First-principles data

Crystal & Space group & Theory & Result \\
\hline
CuO6Pb2Te & I4/m, tetragonal & PBE+U & directional harmonic mean hole mass ⟨1/m$_{h}$*⟩⁻¹ 0.718 mₑ; highest spin magnetic moment among all atomic sites 0.716 μ_B \\
PbSnF$_{2}$I$_{2}$ & No. 99 & DFT-PBE & directional harmonic mean hole mass ⟨1/m$_{h}$*⟩⁻¹ 1.348 mₑ \\